Simulation summary

| compound | space group | case | method | remark | result |
|---|---|---|---|---|---|
| monoclinic TaW₂Mo₄ (010) surface | Cm | 7.9 Å thick film | EAM (force field) | - | surface energy σ 2.65 J/m2 |
| triclinic Sr₂MgMoO₆ | P1̄ | Se_O center (site 1 of 3), 1/18 substitution | PBEsol | - | unit cell dimension a 5.675 Å; lattice parameter b 5.779 Å; length of lattice vector c 5.567 Å; doped-site bond distance d_avg, averaged over the 2 nearest neighbours 2.461 Å; relative variation of the volume per atom 7.121 % |
| rhombohedral Ni₆AgS₈ | R3̄ | neutral v_S center (next to 4 Ni), simulation box of 30 atoms | PBEsol | - | D(E) averaged from about 0.4 eV below to about 0.4 eV above EF 0.561 states/eV per atom |
| rhombohedral PbSnTe₂ | R3m | - | r2SCANh | - | computed maximum gap around the Fermi energy 0.898 eV; computed HOMO-LUMO energy gap ΔEHL 0.898 eV |
| tetragonal Zr₅Mo (110) surface | P4/mmm | 7.0 Å thick film | r2SCAN+SOC | - | computed band gap 0.00 eV |
| cubic TiAuZn₂ | Fm3̄m | neutral v_Zn center, simulation box of 32 atoms | r2SCAN | - | avg. 1NN radial relaxation around the defect (+ outward, − inward) -0.155 Å; maximum host-atom displacement 0.317 Å |
| Sn2Ge5Se2Te5 | Cm | neutral Ge vacancy (site 1 of 5), 42-atom cell, from the pure elements | rev-vdW-DF2 | doubtful: it includes the strain energy of another functional's geometry | energy of formation 0.99 eV |
| Rb2CaCdF6 | Fm-3m | neutral Ca interstitial, 40-atom cell | AM05 | - | computed maximum gap around the Fermi energy 4.474 eV; computed HOMO-LUMO energy gap ΔEHL 0.171 eV |